crystal  case  method  remark  BE(O 1s) relative to E_vac of the surface prior to adsorption (single-line experimental calibration) [eV]  XPS chemical shift of O 1s from the substrate component [eV]  final-state component of the O 1s CLS (referenced to the substrate line) [eV]
α-cristobalite SiO₂ (101) with silanol number αOH = 4.9 nm⁻² (single silanols)  O atom (in C2H6AlO3; bonded to H and O; donating an H bond to O) of the adsorbed product of the step O-AlMe2* + O3 → O-AlMe(CH2-OOOH)* (earlier: AlMe3 monomer binds at O-H and loses Me as CH4), 0.61 nm⁻² coverage  r2SCAN ΔSCF on r2SCAN+rVV10 geometries  its lab check passed, but had no case like this; the product may have lower forms; less sure, as electrons probably drifted into a level that the hole pulls down  538.98  1.01  -0.27